## Ba2Ti6O13 (100) [C2/m], slab: large
learned potential, on a structure that it relaxed and DFT didn't results
MLIP adsorption energy of H (MLIP-relaxed structure, no DFT relaxation): -0.59 eV
MLIP adsorption energy of S (MLIP-relaxed structure, no DFT relaxation): -2.32 eV
ΔΔE_ads(H − S) with both relaxation and energies from a machine-learning interatomic potential and no DFT relaxation: 1.73 eV

## Zr6Pb2O (101) [P4/mnc]
learned potential, on a structure that it relaxed and DFT didn't results
MLIP adsorption energy of H (MLIP-relaxed structure, no DFT relaxation): -1.24 eV

## Cu6InO8 (111) [Fm-3m], slab: large
learned potential, on a structure that it relaxed and DFT didn't results
MLIP adsorption energy of H (MLIP-relaxed structure, no DFT relaxation): -1.86 eV
E_ads of CH3 (MLIP energy and geometry, no DFT relaxation): -0.67 eV
MLIP adsorption energy of H relative to that of CH3 (MLIP-relaxed structure, no DFT relaxation): -1.19 eV

## Y3MnAu5 (0001) [R-3], slab: large
learned potential, on a structure that it relaxed and DFT didn't results
MLIP adsorption energy of H (MLIP-relaxed structure, no DFT relaxation): -0.218 eV